With PBE+D3(BJ), we obtain for Ga$_{3}$B$_{3}$N$_{5}$As in P3m1 (ε$_{biax}$ = -0.8% in the (0001) plane) a calculated bandgap energy of 0.00 eV.